DFT results

| Compound | Space group | Method | Polycrystalline shear modulus in the Voigt-Reuss-Hill approximation [GPa] | VRH Young's modulus [GPa] |
|---|---|---|---|---|
| orthorhombic VNCl | Cmmm, No. 65 | PET-OMat-S (machine-learned potential) | 66.81 | 168.8 |
| Ga2Al3P3As2 | Cm | GFN1-xTB (tight binding) | 35.04 | 89.36 |